DFT results

crystal  case  method  remark  infrared band strength per cell for out-of-plane polarisation [km/mol]
α-cristobalite SiO2(101) with a single-silanol density of 4.9 nm⁻²  band of the O-H stretch of OH bonded to Hf (the highest in wavenumber of 3 such; one mode per cell) at the reacting site before the step Hf-O-H* + Ti(OMe)4 → Hf-O-Ti(OMe)3* + MeOH (earlier: HfCl4 binds at O-H and loses Cl as HCl, then H2O replaces the grafted group's Cl with OH, releasing HCl (three times)), simulation cell of 1.6 nm²  rev-vdW-DF2  not checked against measurements  100